DFT results

wurtzite aluminum nitride (space group P63mc), substitutional Os on the Al site (OsAl), charge +3, spin 1, about C3v symmetry, nucleus: Al with 4 N at 1.84 to 2.03 Å, 3.1 Å from the atom with the most spin, mean of 3 alike | r²SCAN on HSE06 geometries (remark: the isotropic part lacks core polarization) | ²⁷Al isotropic hyperfine coupling constant: 10.1 MHz | ²⁷Al anisotropic hyperfine constant b (A∥ = a + 2b): 1.74 MHz
fluorinated monoclinic HfO2(001) surface with 7.6 bridging fluorine atoms per square nanometre, recoil ejection of F from the surface, kick 50° from the outward normal at a random open azimuth to the F atom, which has 2 F-Hf bonds to the surface and is outermost, 1.06 nm² cell at 0 K | r²SCAN molecular dynamics (remark: not checked against measurements; a weaker kick sends it skimming sideways, and might free it in the end) | min. recoil energy required for ejection: 13.6 eV | recoil threshold in units of the frozen-atom removal energy: 1.85